DFT results

Formula; Symmetry; Method; Atomic volume [Å^3/atom]
ZnInF4; P1; r²SCAN; 12
CeS4Cl4; P-1; r2SCAN+rVV10; 27
BiMoO4F; P2_1/c; r²SCAN; 15
LaCu8Al4; I4/mmm; r²SCAN; 14